DFT results

| Formula | Symmetry | System | Functional | Result | experiment |
|---|---|---|---|---|---|
| Al2MoTe4 | R-3 | - | r2SCAN+rVV10 | crystal density 5.01 g/cc; decomposition energy (negative if stable) 121 meV per atom; E_coh 3.69 eV atom⁻¹ | - |
| monoclinic MgMnScO4 | #8 | - | r2SCAN+U | crystal density 3.95 g/cc; decomposition energy (negative if stable) 41 meV per atom | - |
| Cr2SiBi | P-1 | - | r2SCAN+rVV10 | crystal density 7.76 g/cc; decomposition energy (negative if stable) 100 meV per atom; E_coh 3.78 eV atom⁻¹; total density of states (TDOS) at E_F 0.53 per eV per atom | - |
| orthorhombic Mo2Sb3P2 | #38 | - | r2SCAN+rVV10 | crystal density 6.93 g/cc; decomposition energy (negative if stable) 126 meV per atom; E_coh 4.22 eV atom⁻¹; total density of states (TDOS) at E_F 0.43 per eV per atom | - |
| monoclinic TeO | #4 | - | r2SCAN+rVV10 | crystal density 5.97 g/cc; decomposition energy (negative if stable) 43 meV per atom; E_coh 3.47 eV atom⁻¹ | TeO (amorphous): density = 5.68 g/cm³ |
| tetragonal SrIr5Ge3 | #129 | - | r2SCAN | crystal density 14.08 g/cc; decomposition energy (negative if stable) 169 meV per atom; E_coh 5.76 eV atom⁻¹; total density of states (TDOS) at E_F 0.61 per eV per atom | - |
| triclinic NbGe5 | #2 | - | r2SCAN | crystal density 6.46 g/cc; decomposition energy (negative if stable) 110 meV per atom; E_coh 4.36 eV atom⁻¹; total density of states (TDOS) at E_F 0.23 per eV per atom | - |
| La2Ge2VN5 | Cc | no spin | r2SCAN | crystal density 5.78 g/cc; E_coh 5.37 eV atom⁻¹ | - |
| tetragonal CrTa2S2 | #139 | - | r2SCAN | crystal density 9.38 g/cc; decomposition energy (negative if stable) 228 meV per atom; E_coh 5.69 eV atom⁻¹; total density of states (TDOS) at E_F 0.49 per eV per atom | - |
| Li10Rh2H7 | P3m1 | - | r2SCAN | crystal density 2.64 g/cc; E_coh 2.63 eV atom⁻¹; total density of states (TDOS) at E_F 0.149 per eV per atom | - |
| orthorhombic Ti2TaC | #65 | - | r2SCAN | crystal density 8.35 g/cc; decomposition energy (negative if stable) 97 meV per atom; E_coh 6.71 eV atom⁻¹; total density of states (TDOS) at E_F 0.74 per eV per atom | - |
| LiHoCdP2 | P-3m1 | - | r2SCAN | crystal density 5.73 g/cc; decomposition energy (negative if stable) 39 meV per atom; total density of states (TDOS) at E_F 0.07 per eV per atom | - |
| Mn2Te2Se | C2/c | - | r2SCAN+rVV10 | crystal density 5.60 g/cc; decomposition energy (negative if stable) 121 meV per atom; E_coh 3.42 eV atom⁻¹ | - |
| monoclinic Y4O5 | #3 | spin polarisation off | r2SCAN | crystal density 4.79 g/cc; E_coh 6.94 eV atom⁻¹ | - |
| RuV2O7 | C2/c | - | r2SCAN+rVV10 | crystal density 5.14 g/cc; decomposition energy (negative if stable) 17 meV per atom; E_coh 5.75 eV atom⁻¹ | - |
| TiGe2N4 | I-42d | - | r2SCAN | crystal density 5.00 g/cc; decomposition energy (negative if stable) 142 meV per atom; E_coh 5.05 eV atom⁻¹ | - |
| BaCrRuH6 | Cc | - | r2SCAN | crystal density 4.79 g/cc; E_coh 3.19 eV atom⁻¹ | - |
| tetragonal BeAl2SiP4 | #82 | - | r2SCAN | crystal density 2.40 g/cc; decomposition energy (negative if stable) 18 meV per atom; E_coh 4.23 eV atom⁻¹ | - |
| tetragonal Mn2Pd | #139 | - | r2SCAN | crystal density 8.05 g/cc; decomposition energy (negative if stable) 21 meV per atom; E_coh 3.86 eV atom⁻¹; total density of states (TDOS) at E_F 0.67 per eV per atom | - |
| tetragonal Na9ZnFe10Se12S8 | #82 | - | r2SCAN+rVV10 | crystal density 3.63 g/cc; decomposition energy (negative if stable) 52 meV per atom; E_coh 3.72 eV atom⁻¹ | - |
| tetragonal NiBe3O | #115 | - | r2SCAN | crystal density 4.29 g/cc; decomposition energy (negative if stable) 60 meV per atom; E_coh 5.12 eV atom⁻¹; total density of states (TDOS) at E_F 0.22 per eV per atom | - |
| tetragonal HfMoRu | #99 | - | r2SCAN | crystal density 12.63 g/cc; E_coh 6.59 eV atom⁻¹; total density of states (TDOS) at E_F 0.298 per eV per atom | - |
| cubic ScRuGa2 | #225 | - | r2SCAN | crystal density 7.76 g/cc; E_coh 4.56 eV atom⁻¹; total density of states (TDOS) at E_F 0.412 per eV per atom | - |
| monoclinic Y2ZnRuO6 | #14 | - | r2SCAN | crystal density 5.62 g/cc; decomposition energy (negative if stable) 111 meV per atom; E_coh 5.85 eV atom⁻¹ | - |
| tetragonal W5AuBi | #139 | - | r2SCAN | crystal density 16.91 g/cc; decomposition energy (negative if stable) 199 meV per atom; E_coh 6.31 eV atom⁻¹; total density of states (TDOS) at E_F 0.63 per eV per atom | - |
| monoclinic Fe2Au5As3 | #14 | - | r2SCAN+rVV10 | crystal density 13.46 g/cc; decomposition energy (negative if stable) 77 meV per atom; E_coh 3.81 eV atom⁻¹; total density of states (TDOS) at E_F 0.27 per eV per atom | - |
| monoclinic CsAgFeCrV2O9 | #11 | - | r2SCAN+U | crystal density 4.20 g/cc; decomposition energy (negative if stable) 33 meV per atom | - |
| orthorhombic Ru2VO4F2 | #65 | - | r2SCAN+U | crystal density 6.00 g/cc; decomposition energy (negative if stable) 87 meV per atom; total density of states (TDOS) at E_F 0.23 per eV per atom | - |
| cubic Co3Sn3As4 | #229 | - | r2SCAN+rVV10 | crystal density 8.10 g/cc; decomposition energy (negative if stable) 252 meV per atom; E_coh 3.69 eV atom⁻¹; total density of states (TDOS) at E_F 0.55 per eV per atom | - |
| Zr5O3 | I4/mmm | - | r2SCAN | crystal density 7.04 g/cc; decomposition energy (negative if stable) 284 meV per atom; E_coh 6.55 eV atom⁻¹; total density of states (TDOS) at E_F 0.65 per eV per atom | - |
| monoclinic YRhWO6 | #14 | - | r2SCAN+rVV10 | crystal density 7.47 g/cc; decomposition energy (negative if stable) 0 meV per atom; E_coh 6.44 eV atom⁻¹ | - |
| hexagonal Li2Co2NiRh3 | #187 | - | PBEsol | crystal density 8.47 g/cc; total density of states (TDOS) at E_F 0.88 per eV per atom | - |